Calculated properties

PbAs2O6 [P-31m], neutral O vacancy / DFT (r2SCAN) / change of the net moment by a vacancy: 0.00 μB
Mg6GeO8 [Cmcm] / hybrid DFT (HSE06) / calculated band gap: 6.0 eV
Al4Ag27Ir(111) [Pm-3m], slab: large / learned potential, on a structure that it relaxed and DFT didn't / adsorption energy of H2O by a learned potential, on a structure that it relaxed and DFT didn't: -0.39 eV / adsorption energy of NH3 by a learned potential, on a structure that it relaxed and DFT didn't: -1.14 eV / adsorption energy of H2O less that of NH3 by a learned potential, on a structure that it relaxed and DFT didn't: 0.75 eV
Pd10Mn9Ge8 [Cm] / DFT (r2SCAN) / magnetic moment: 0.9 μB per atom
Ca2Y2HfCO2N2 [R3m] / DFT (r2SCAN) / density: 6.04 g/cm³ / energy above competing phases: 97 meV/atom / cohesive energy: 6.36 eV/atom
AlZnPt2(112) [I4/mmm], slab: large / DFT (r2SCAN) / adsorption energy of F by r2SCAN: -0.98 eV
ZrAs2 [I4/mcm], (110) surface, sites: 2 / RPA, on RPBE's structures / adsorption energy of CO in the RPA: -0.61 eV
Th2GeSe(100) [I4_1/amd] / DFT (r2SCAN) (remark: on (100), next to Ge and Th) / barrier to splitting gaseous H2 in r2SCAN: 0.44 eV / barrier to splitting adsorbed H2 in r2SCAN: 0.66 eV / transition-state energy for splitting H2 in r2SCAN: 0.44 eV
VCu2Br5 [Cm] / DFT (r2SCAN) / largest atomic moment: 2.20 μB / magnetisation: 0.12 T / size of the spin polarisation at Fermi level: 97 % / lead of parallel spins over the best other order: 10 meV per magnetic atom
Al3Ru2 [I4/mmm] / DFT (r2SCAN) / formation energy: -0.8 eV per atom
Nb9O25P(100) [C2] / DFT (r2SCAN) / surface energy: 1.0 J/m²
CoVO4 [I41md] / r2SCAN+U / formation energy: -1.8 eV per atom
ZnLa4O4TeSe2 [I-4m2] / evGW0 from r2SCAN / least direct gap by evGW0: 3.55 eV
ZnTl2O2 [Ibam] / DFT (r2SCAN) / density: 8.70 g/cm³ / energy above competing phases: 190 meV/atom / cohesive energy: 3.13 eV/atom
NiSiTeO6 [P312] / hybrid DFT (HSE06) / magnetic moment: 0.0 μB per atom
AgHgBF10 [R-3] / r2SCAN+rVV10 / calculated band gap: 1.6 eV
Ti2ZnO4 [P4_12_12] / DFT (r2SCAN) / formation energy: -2.7 eV per atom
Ti11NiO24 [Immm] / r2SCAN+U / static dielectric constant: 121
ScLi3O3 [R-3], hydrogen at an interstitial site / the study of a defect in HSE06 (on r2SCAN+rVV10's structures) / interstitial hydrogen's donor level below the conduction-band bottom, by HSE06: 2.13 eV / defect's acceptor level by HSE06, above the valence-band top: 4.35 eV / defect's deepest level by HSE06, from the nearer band edge: 2.13 eV
Cd23PtSe24 [C2/m] / hybrid DFT (HSE06) / density: 6.83 g/cm³ / energy above competing phases: 154 meV/atom
AgCu5Ba4 [C2/m] / DFT (r2SCAN) / density: 4.52 g/cm³ / energy above competing phases: 104 meV/atom / cohesive energy: 3.02 eV/atom / states at Fermi level: 0.68 per eV per atom
MoTi3Ge4Sb4 [C2/m] / DFT (r2SCAN) / density: 7.59 g/cm³ / energy above competing phases: 1 meV/atom / cohesive energy: 4.15 eV/atom / states at Fermi level: 0.31 per eV per atom
Sn2HfO4 [P4_2/mbc] / DFT (r2SCAN) / magnetic moment: 0.0 μB per atom
Zn2P [P-3m1] / DFT (r2SCAN) / volume: 18 Å³ per atom
Al19Ti3Zr2Sc4 [P4/mmm], hydrogen at an interstitial site / BEEF-vdW / binding energy of one added H atom: 0.82 eV / volume that one added H atom takes up: 0.4 Å³
CdSrS2 [R-3m] / r2SCAN+rVV10 / binding energy of a hydrogen-like donor: 13.9 meV / orbital radius of a hydrogen-like donor: 31.9 Å / static permittivity that screens a point charge: 16.1
Al2Hf(110) [Fd-3m] / DFT (r2SCAN) / work function: 4.3 eV
BeMg15Si16As24P8(1-10) [P1] / DFT (r2SCAN) / surface energy: 0.8 J/m²
RuNiLa [Imma] / DFT-PBEsol / formation energy: -0.2 eV per atom
TcZr7Pb8O24 [R3] / DFT (r2SCAN) / formation energy: -2.6 eV per atom
PdTe2 [P-3m1] / rev-vdW-DF2 / formation energy: -0.3 eV per atom; vs lab value: formation enthalpy -75.75 kJ/mol (298.15 K, solution calorimetry)
B7AsP6 [R3m] / DFT (r2SCAN) / volume: 12 Å³ per atom